derived from HSE06+D3, and from the study of self-trapping (r2SCAN, with the carrier's self-interaction removed), with any spin-orbit correction run on cubic In5La3O12 (Ia-3d) finished: calculated energy gap, corrected for any spin-orbit coupling, minus the depth of the self-trapped hole (STH) state measured from the VBM = 2.11 eV
derived from HSE06, and from the study of self-trapping (r2SCAN, with the carrier's self-interaction removed), with any spin-orbit correction run on MgS (F-43m) finished: calculated energy gap, corrected for any spin-orbit coupling, minus the depth of the self-trapped hole (STH) state measured from the VBM = 3.58 eV
derived from HSE06, and from the study of self-trapping (r2SCAN+rVV10, with the carrier's self-interaction removed), with any spin-orbit correction run on monoclinic C5H9ON (P2_1/c) finished: calculated energy gap, corrected for any spin-orbit coupling, minus the depth of the self-trapped hole (STH) state measured from the VBM = 4.50 eV
derived from HSE06, and from the study of self-trapping (r2SCAN, with the carrier's self-interaction removed), with any spin-orbit correction run on LiMgAsO4 (Pnma) finished: calculated energy gap, corrected for any spin-orbit coupling, minus the depth of the self-trapped hole (STH) state measured from the VBM = 3.78 eV
derived from HSE06, and from the study of self-trapping (r2SCAN, with the carrier's self-interaction removed), with any spin-orbit correction run on Bi4O7 (P-1) finished: calculated energy gap, corrected for any spin-orbit coupling, minus the depth of the self-trapped hole (STH) state measured from the VBM = 1.16 eV
derived from HSE06, and from the study of self-trapping (r2SCAN, with the carrier's self-interaction removed), with any spin-orbit correction run on cubic antiperovskite BrK3O finished: calculated energy gap, corrected for any spin-orbit coupling, minus the depth of the self-trapped hole (STH) state measured from the VBM = 1.08 eV
derived from HSE06, and from the study of self-trapping (r2SCAN+rVV10, with the carrier's self-interaction removed), with any spin-orbit correction run on Na2Se2O7 (P-1) finished: calculated energy gap, corrected for any spin-orbit coupling, minus the depth of the self-trapped hole (STH) state measured from the VBM = 1.86 eV
derived from HSE06, and from the study of self-trapping (r2SCAN, with the carrier's self-interaction removed), with any spin-orbit correction run on monoclinic strontium gallate (P2_1/c) finished: calculated energy gap, corrected for any spin-orbit coupling, minus the depth of the self-trapped hole (STH) state measured from the VBM = 2.05 eV
derived from HSE06, and from the study of self-trapping (r2SCAN+rVV10, with the carrier's self-interaction removed), with any spin-orbit correction run on Cs2MgTe2 (Ibam) finished: calculated energy gap, corrected for any spin-orbit coupling, minus the depth of the self-trapped hole (STH) state measured from the VBM = 2.76 eV
derived from HSE06, and from the study of self-trapping (r2SCAN+rVV10, with the carrier's self-interaction removed), with any spin-orbit correction run on Ga3O3(PO4) (R3m) finished: calculated energy gap, corrected for any spin-orbit coupling, minus the depth of the self-trapped hole (STH) state measured from the VBM = 3.22 eV
derived from HSE06, and from the study of self-trapping (r2SCAN, with the carrier's self-interaction removed), with any spin-orbit correction run on rhombohedral Ba2BrP (R-3m) finished: calculated energy gap, corrected for any spin-orbit coupling, minus the depth of the self-trapped hole (STH) state measured from the VBM = 1.32 eV
derived from HSE06, and from the study of self-trapping (r2SCAN+rVV10, with the carrier's self-interaction removed), with any spin-orbit correction run on cubic ordered Mg0.75Cd0.25S (P-43m) finished: calculated energy gap, corrected for any spin-orbit coupling, minus the depth of the self-trapped hole (STH) state measured from the VBM = 2.65 eV